Formula & Space group & Functional & Remark & Result \\
\hline
InS6Sc3 & R3 & r2SCAN & - & gap slope with pressure -5.2 meV/GPa; calculated gap slope with log volume 0.45 eV; calculated least direct gap slope with log volume -0.67 eV; hydrostatic bulk modulus 86.2 GPa \\
Pd2Se3 & Cmcm & r²SCAN+rVV10 & - & gap slope with pressure -26.3 meV/GPa; calculated gap slope with log volume 0.75 eV; calculated least direct gap slope with log volume 2.60 eV; hydrostatic bulk modulus 28.6 GPa \\
α-formamidinium tin iodide & Amm2 & r2SCAN & - & gap slope with pressure -568 meV/GPa; calculated gap slope with log volume 6.36 eV; calculated least direct gap slope with log volume 6.36 eV; hydrostatic bulk modulus 11.2 GPa \\
C3H6MnN4O4 & Pca2_1 & r²SCAN+rVV10 & - & gap slope with pressure -109 meV/GPa; calculated gap slope with log volume 3.72 eV; calculated least direct gap slope with log volume 3.80 eV; log moment slope with log volume 0.02; hydrostatic bulk modulus 34.2 GPa \\
HNa2O9P3 & P-1 & r2SCAN & - & gap slope with pressure 73.1 meV/GPa; calculated gap slope with log volume -2.22 eV; calculated least direct gap slope with log volume -2.43 eV; hydrostatic bulk modulus 30.3 GPa \\
Ba5TeS4 & C2/m & r²SCAN+rVV10 & - & gap slope with pressure -51.6 meV/GPa; calculated gap slope with log volume 2.18 eV; calculated least direct gap slope with log volume 2.11 eV; hydrostatic bulk modulus 42.2 GPa \\
Br16Ti7 & P2_1/c & r²SCAN+U+rVV10 & - & gap slope with pressure 9.7 meV/GPa; calculated gap slope with log volume -0.20 eV; log moment slope with log volume 0.11; hydrostatic bulk modulus 20.2 GPa \\
CsCl-type cesium auride & Pm-3m & r2SCAN & - & gap slope with pressure -92.0 meV/GPa; calculated gap slope with log volume 1.29 eV; calculated least direct gap slope with log volume 2.71 eV; hydrostatic bulk modulus 14.0 GPa \\
K4OBr2 & I4/mmm & r²SCAN+rVV10 & - & gap slope with pressure 19.4 meV/GPa; calculated gap slope with log volume -0.39 eV; calculated least direct gap slope with log volume -0.39 eV; hydrostatic bulk modulus 19.9 GPa \\
As3Ca2Mg2 & C2/m & r2SCAN & - & gap slope with pressure 8.6 meV/GPa; calculated gap slope with log volume -0.44 eV; calculated least direct gap slope with log volume -0.63 eV; hydrostatic bulk modulus 51.5 GPa \\
Rb4H4Te2O10·10H2O & P-1 & r2SCAN & - & gap slope with pressure 105 meV/GPa; calculated gap slope with log volume -2.98 eV; calculated least direct gap slope with log volume -3.14 eV; hydrostatic bulk modulus 28.2 GPa \\
Dy3GaNiSe7 & P6_3 & r2SCAN & 4f levels left out; 4f moments left out & gap slope with pressure -27.2 meV/GPa; calculated gap slope with log volume 1.57 eV; calculated least direct gap slope with log volume 1.13 eV; log moment slope with log volume 0.15; hydrostatic bulk modulus 57.7 GPa \\
Ba5O12Ru3 & Pnma & r2SCAN & - & gap slope with pressure -7.9 meV/GPa; calculated gap slope with log volume 0.64 eV; calculated least direct gap slope with log volume 0.72 eV; log moment slope with log volume 0.60; hydrostatic bulk modulus 80.9 GPa \\
C36H36N2Si2 & P-1 & r²SCAN+rVV10 & - & gap slope with pressure -74.5 meV/GPa; calculated gap slope with log volume 0.75 eV; calculated least direct gap slope with log volume 0.71 eV; hydrostatic bulk modulus 10.1 GPa \\
CuAlCr4Te8 & F-43m & r²SCAN+rVV10 & - & gap slope with pressure -17.0 meV/GPa; calculated gap slope with log volume 1.05 eV; calculated least direct gap slope with log volume 1.84 eV; log moment slope with log volume 0.59; hydrostatic bulk modulus 61.8 GPa \\
C3H18ClLaNO13P3 & Cc & r²SCAN+rVV10 & - & gap slope with pressure 103 meV/GPa; calculated gap slope with log volume -2.94 eV; calculated least direct gap slope with log volume -3.29 eV; hydrostatic bulk modulus 28.6 GPa \\
Ba2BrClH2O2 & P3m1 & r2SCAN & - & gap slope with pressure 61.7 meV/GPa; calculated gap slope with log volume -1.94 eV; calculated least direct gap slope with log volume -3.29 eV; hydrostatic bulk modulus 31.4 GPa \\
GePtS2Se & C2/m & r²SCAN+rVV10 & - & gap slope with pressure -44.9 meV/GPa; calculated gap slope with log volume 1.07 eV; calculated least direct gap slope with log volume 1.07 eV; hydrostatic bulk modulus 23.8 GPa \\
zinc nitrate (Zn(NO3)2) & R-3 & r2SCAN & - & gap slope with pressure -31.5 meV/GPa; calculated gap slope with log volume 1.40 eV; calculated least direct gap slope with log volume 0.47 eV; hydrostatic bulk modulus 44.5 GPa \\
AgBaF6Y & P-31c & r2SCAN & - & gap slope with pressure -19.3 meV/GPa; calculated gap slope with log volume 0.88 eV; calculated least direct gap slope with log volume 0.88 eV; hydrostatic bulk modulus 45.5 GPa \\
C9H15ClN2O3 & P21 & r²SCAN+rVV10 & - & gap slope with pressure -121 meV/GPa; calculated gap slope with log volume 1.80 eV; calculated least direct gap slope with log volume 1.80 eV; hydrostatic bulk modulus 14.8 GPa \\
Br2I4Rb2Zr & I4/mmm & r²SCAN+rVV10 & - & gap slope with pressure -66.4 meV/GPa; calculated gap slope with log volume 0.98 eV; calculated least direct gap slope with log volume 1.14 eV; hydrostatic bulk modulus 14.8 GPa \\
BaAl2(P2O7)2 & P-1 & r2SCAN & - & gap slope with pressure 74.2 meV/GPa; calculated gap slope with log volume -5.00 eV; calculated least direct gap slope with log volume -4.84 eV; hydrostatic bulk modulus 67.4 GPa \\
CN2O2V2 & P-3m1 & r2SCAN & - & gap slope with pressure -11.0 meV/GPa; calculated gap slope with log volume 1.95 eV; calculated least direct gap slope with log volume 0.44 eV; log moment slope with log volume 0.18; hydrostatic bulk modulus 177 GPa \\
MnRuSnTa & F-43m & r2SCAN & - & gap slope with pressure -6.7 meV/GPa; calculated gap slope with log volume 1.59 eV; calculated least direct gap slope with log volume -0.41 eV; hydrostatic bulk modulus 235 GPa \\
Cu2ScTe4Y & P2/m & r²SCAN+rVV10 & - & gap slope with pressure -67.5 meV/GPa; calculated gap slope with log volume 3.36 eV; calculated least direct gap slope with log volume 1.71 eV; hydrostatic bulk modulus 49.7 GPa \\
BrCa4HN2 & R-3m & r2SCAN & - & gap slope with pressure -9.5 meV/GPa; calculated gap slope with log volume 0.53 eV; calculated least direct gap slope with log volume 0.53 eV; hydrostatic bulk modulus 56.1 GPa \\
As6H4Mg7O24 & P-1 & r2SCAN & - & gap slope with pressure 44.1 meV/GPa; calculated gap slope with log volume -4.13 eV; calculated least direct gap slope with log volume -4.47 eV; hydrostatic bulk modulus 93.6 GPa \\
MgMoO4·H2O & P-1 & r2SCAN & - & gap slope with pressure 3.1 meV/GPa; calculated gap slope with log volume -0.16 eV; hydrostatic bulk modulus 50.8 GPa \\
FeMg2O6Sb & P2_1/m & r²SCAN+U & - & gap slope with pressure 4.0 meV/GPa; calculated gap slope with log volume -0.70 eV; calculated least direct gap slope with log volume -0.82 eV; log moment slope with log volume 0.04; hydrostatic bulk modulus 178 GPa \\
BiCa2O6Zr & R3 & r2SCAN & - & gap slope with pressure -0.6 meV/GPa; calculated gap slope with log volume 0.07 eV; calculated least direct gap slope with log volume -0.12 eV; log moment slope with log volume 0.22; hydrostatic bulk modulus 126 GPa \\
H6K2N3Na & P4_2/m & r2SCAN & - & gap slope with pressure 129 meV/GPa; calculated gap slope with log volume -2.31 eV; calculated least direct gap slope with log volume -2.49 eV; hydrostatic bulk modulus 18.0 GPa \\